DFT results

Calculations on Au₆Ge₂Mg (C2/m) with r2SCAN yield a permittivity at 633 nm (ε1) of -11 and a permittivity at 633 nm (ε2) of 18.
With r2SCAN, we obtain for B₂CoSc (Pnma) a permittivity at 633 nm (ε1) of 6.4 and a permittivity at 633 nm (ε2) of 17.
Calculations on Mg5Zn (Cm) with r2SCAN yield a permittivity at 633 nm (ε1) of -35 and a permittivity at 633 nm (ε2) of 13.
Calculations on La₂MgOY (P4/mmm) with r2SCAN+rVV10 yield a permittivity at 633 nm (ε1) of -7.4 and a permittivity at 633 nm (ε2) of 22.
Calculations on Bi₅Sr (Cmmm) with r2SCAN+rVV10 yield a permittivity at 633 nm (ε1) of -15 and a permittivity at 633 nm (ε2) of 27.
With r2SCAN+rVV10, we obtain for BaGe₂Te₄ (I4/m) a permittivity at 633 nm (ε1) of 9.6 and a permittivity at 633 nm (ε2) of 6.5.
Calculations on Mg₂Rh₂Zn (P4/mbm) with r2SCAN yield a permittivity at 633 nm (ε1) of -1.8 and a permittivity at 633 nm (ε2) of 16.
With r2SCAN, we obtain for CuGe₂Sc (Cmcm) a permittivity at 633 nm (ε1) of -3.2 and a permittivity at 633 nm (ε2) of 23.
With r2SCAN, we obtain for Al₃LaY (Cmcm) a permittivity at 633 nm (ε1) of 1.9 and a permittivity at 633 nm (ε2) of 14.
With r2SCAN, we obtain for AgCo₄Zr (F4̄3m) a permittivity at 633 nm (ε1) of -5.2 and a permittivity at 633 nm (ε2) of 21.
Calculations on Al₅Mo (P6₃22) with r2SCAN yield a permittivity at 633 nm (ε1) of 23 and a permittivity at 633 nm (ε2) of 32.
Calculations on CoNi (C2/m) with r2SCAN yield a permittivity at 633 nm (ε1) of -9.6 and a permittivity at 633 nm (ε2) of 21.
With r2SCAN, we obtain for InPd₄Y (F4̄3m) a permittivity at 633 nm (ε1) of -2.8 and a permittivity at 633 nm (ε2) of 20.
With r2SCAN, we obtain for Pd₅Sc₆Sn (Cmmm) a permittivity at 633 nm (ε1) of -3.3 and a permittivity at 633 nm (ε2) of 7.4.
With r2SCAN, we obtain for Ca₃Ge₂In₃Ir (P6̄2m) a permittivity at 633 nm (ε1) of 6.1 and a permittivity at 633 nm (ε2) of 20.
With r2SCAN, we obtain for InPtSr (P6̄2m) a permittivity at 633 nm (ε1) of -7.2 and a permittivity at 633 nm (ε2) of 15.
With r2SCAN, we obtain for Al₃GaSc₄ (R3̄m) a permittivity at 633 nm (ε1) of -2.0 and a permittivity at 633 nm (ε2) of 30.
Calculations on Ca₂NiO₄ (I4/mmm) with r2SCAN+U yield a permittivity at 633 nm (ε1) of 3.0 and a permittivity at 633 nm (ε2) of 2.7.
Calculations on Cu₂Mg (P6₃/mmc) with r2SCAN yield a permittivity at 633 nm (ε1) of -16 and a permittivity at 633 nm (ε2) of 8.6.
Calculations on La2AuGa7 (P4mm) with r2SCAN yield a permittivity at 633 nm (ε1) of -4.5 and a permittivity at 633 nm (ε2) of 27.
Calculations on La3Ni4P4 (Immm) with r2SCAN yield a permittivity at 633 nm (ε1) of 3.3 and a permittivity at 633 nm (ε2) of 13.
With r2SCAN, we obtain for As₂AuPd₇ (I4/mmm) a permittivity at 633 nm (ε1) of -4.1 and a permittivity at 633 nm (ε2) of 14.
Calculations on Mg₂P₂Rh₅Sc (P4/mbm) with r2SCAN yield a permittivity at 633 nm (ε1) of -0.87 and a permittivity at 633 nm (ε2) of 14.
Calculations on Hf₃Ir₂Zn (Cmmm) with r2SCAN yield a permittivity at 633 nm (ε1) of -0.86 and a permittivity at 633 nm (ε2) of 22.